DFT results

Within r2SCAN+rVV10, the (11-20) surface plane of FeINaO₆ (space group P312, trigonal) (5.0 Å film) is found to have a specific surface energy of 1.06 J m⁻². Within DD-r2SCANH, a neutral Cdᵢ center in ordered Mg₀.₁₂₅Cd₀.₁₂₅Zn₀.₇₅O (space group Pm, monoclinic) (32-atom cell) (remark: doubtful) is found to have a theoretical largest energy gap near the Fermi level of 1.530 eV.